Simulation summary

Within r²SCAN, nitrogen interstitial migration in cubic Mo [Im-3m] (at the highest-energy saddle point for 3D diffusion, N coordinated by 4 Mo) is found to have a vibrational energy ħω of N in the fixed host (lower of two modes across the path) of 80 meV and a vibrational energy ħω of N in the fixed host (higher of two modes across the path) of 80 meV.
Within RPBE, interstitial N in Fe [Im-3m] (ferromagnetic, most stable site, N next to 6 Fe) is found to have a vibrational energy ħω of N in the fixed host (lowest of three modes) of 45 meV, a vibrational energy ħω of N in the fixed host (middle of three modes) of 45 meV and a vibrational energy ħω of N in the fixed host (highest of three modes) of 98 meV.
Within r²SCAN, nitrogen trapped by the titanium vacancy in tetragonal TiAl3 [I4/mmm] (4 Al and 1 Ti around the nitrogen atom) is found to have a vibrational energy ħω of N in the fixed host (lowest of three modes) of 33 meV, a vibrational energy ħω of N in the fixed host (middle of three modes) of 55 meV and a vibrational energy ħω of N in the fixed host (highest of three modes) of 78 meV.
An interstitial nitrogen atom (N_i) in cubic NiAl [Pm-3m] (N at its preferred site, with 2 Ni and 4 Al in its coordination shell) was studied in r²SCAN, where its vibrational energy ħω of N in the fixed host (lowest of three modes) equals 54 meV, its vibrational energy ħω of N in the fixed host (middle of three modes) equals 54 meV and its vibrational energy ħω of N in the fixed host (highest of three modes) equals 92 meV.
Within r²SCAN, N trapped at a vacancy of Si in TiSi2 [Fddd] (N next to 1 Si and 3 Ti) is found to have a vibrational energy ħω of N in the fixed host (lowest of three modes) of 40 meV, a vibrational energy ħω of N in the fixed host (middle of three modes) of 58 meV and a vibrational energy ħω of N in the fixed host (highest of three modes) of 74 meV.
Within r²SCAN, an interstitial nitrogen atom (N_i) in hexagonal Ti [P63/mmc] (N at its preferred site, with 6 Ti in its coordination shell) is found to have a vibrational energy ħω of N in the fixed host (lowest of three modes) of 67 meV, a vibrational energy ħω of N in the fixed host (middle of three modes) of 67 meV and a vibrational energy ħω of N in the fixed host (highest of three modes) of 68 meV.
Within r²SCAN, N migration by the interstitial mechanism in TiSi [Pnma] (at the highest saddle for diffusion along [010], N next to 1 Si and 2 Ti) is found to have a vibrational energy ħω of N in the fixed host (lower of two modes across the path) of 56 meV and a vibrational energy ħω of N in the fixed host (higher of two modes across the path) of 108 meV.
Within r²SCAN, nitrogen interstitial migration in cubic Rh [Fm-3m] (at the highest-energy saddle point for 3D diffusion, N coordinated by 3 Rh) is found to have a vibrational energy ħω of N in the fixed host (lower of two modes across the path) of 87 meV and a vibrational energy ħω of N in the fixed host (higher of two modes across the path) of 87 meV.
Within r²SCAN, nitrogen interstitial migration in orthorhombic IrSi [Pnma] (at the energy maximum along the 3D migration pathway, 1 Si and 1 Ir around N, host Si pushed off regular sites) is found to have a vibrational energy ħω of N in the fixed host (lower of two modes across the path) of 31 meV and a vibrational energy ħω of N in the fixed host (higher of two modes across the path) of 126 meV.
Within r²SCAN, interstitial N in Ru2Al3 [I4/mmm] (most stable site, N next to 2 Al and 4 Ru) is found to have a vibrational energy ħω of N in the fixed host (lowest of three modes) of 64 meV, a vibrational energy ħω of N in the fixed host (middle of three modes) of 65 meV and a vibrational energy ħω of N in the fixed host (highest of three modes) of 88 meV.
Nitrogen interstitial migration in cubic RhAl [Pm-3m] (N surrounded by 2 Al and 2 Rh at the rate-determining saddle point for three-dimensional diffusion) was studied in r²SCAN, where its vibrational energy ħω of N in the fixed host (lower of two modes across the path) equals 75 meV and its vibrational energy ħω of N in the fixed host (higher of two modes across the path) equals 91 meV.
Nitrogen trapped by the silicon vacancy in cubic Ni3Si [Pm-3m] (1 Si and 4 Ni around the nitrogen atom) was studied in r²SCAN, where its vibrational energy ħω of N in the fixed host (lowest of three modes) equals 55 meV, its vibrational energy ħω of N in the fixed host (middle of three modes) equals 80 meV and its vibrational energy ħω of N in the fixed host (highest of three modes) equals 80 meV.
Interstitial N in Hf [P63/mmc] (most stable site, N next to 6 Hf) was studied in r²SCAN, where its vibrational energy ħω of N in the fixed host (lowest of three modes) equals 62 meV, its vibrational energy ħω of N in the fixed host (middle of three modes) equals 62 meV and its vibrational energy ħω of N in the fixed host (highest of three modes) equals 62 meV.
Within r²SCAN, nitrogen trapped by the iridium vacancy in cubic IrAl [Pm-3m] (4 Al and 1 Ir around the nitrogen atom) (remark: the real crystal is probably full of vacancies, unlike this ideal one) is found to have a vibrational energy ħω of N in the fixed host (lowest of three modes) of 69 meV, a vibrational energy ħω of N in the fixed host (middle of three modes) of 72 meV and a vibrational energy ħω of N in the fixed host (highest of three modes) of 72 meV.
An interstitial nitrogen atom (N_i) in cubic Ni [Fm-3m] (FM, lowest-energy site, N coordinated by 6 Ni) was studied in RPBE, where its vibrational energy ħω of N in the fixed host (lowest of three modes) equals 67 meV, its vibrational energy ħω of N in the fixed host (middle of three modes) equals 67 meV and its vibrational energy ħω of N in the fixed host (highest of three modes) equals 67 meV.
Within r²SCAN, N migration by the interstitial mechanism in Cu [Fm-3m] (at the highest saddle for diffusion in three dimensions, N next to 4 Cu) is found to have a vibrational energy ħω of N in the fixed host (lower of two modes across the path) of 72 meV and a vibrational energy ħω of N in the fixed host (higher of two modes across the path) of 72 meV.
Nitrogen interstitial migration in hexagonal Pd2Si [P-62m] (at the highest saddle for diffusion along [001], N next to 1 Si and 2 Pd, host Si displaced off the lattice sites) was studied in r²SCAN, where its vibrational energy ħω of N in the fixed host (lowest of three modes) equals 41 meV, its vibrational energy ħω of N in the fixed host (middle of three modes) equals 54 meV and its vibrational energy ħω of N in the fixed host (highest of three modes) equals 100 meV.
Within RPBE, N migration by the interstitial mechanism in Co [Fm-3m] (ferromagnetic, at the highest saddle for diffusion in three dimensions, N next to 4 Co) is found to have a vibrational energy ħω of N in the fixed host (lower of two modes across the path) of 83 meV and a vibrational energy ħω of N in the fixed host (higher of two modes across the path) of 84 meV.
Within r²SCAN, an interstitial nitrogen atom (N_i) in cubic PtAl2 [Fm-3m] (N at its preferred site, with 4 Al and 1 Pt in its coordination shell) is found to have a vibrational energy ħω of N in the fixed host (lowest of three modes) of 54 meV, a vibrational energy ħω of N in the fixed host (middle of three modes) of 54 meV and a vibrational energy ħω of N in the fixed host (highest of three modes) of 63 meV.